With r²SCAN, we obtain for Hf2Ni2P3 (C2/m) a volume of 14.7 Å³ per atom.

With r²SCAN, we obtain for Sc2Ag4Zn3 (Fmmm) a volume of 17.0 Å³ per atom.

Calculations on SrLaAu4 (Immm) with r²SCAN yield a volume of 24.9 Å³ per atom.

Calculations on SrAl2SiO6 (C2/c) with r²SCAN yield a volume of 13.1 Å³ per atom.

With r²SCAN, we obtain for Ac5Sn2O12 (C2/m) a volume of 17.2 Å³ per atom.

Calculations on ScPd4Zn3 (R-3m) with r²SCAN yield a volume of 14.8 Å³ per atom.

Calculations on Mg4AgAu5 (P4/mmm) with r²SCAN yield a volume of 17.5 Å³ per atom.

With r2SCAN+rVV10, we obtain for Sr4YTe5 (I4/m) a volume of 34.9 Å³ per atom.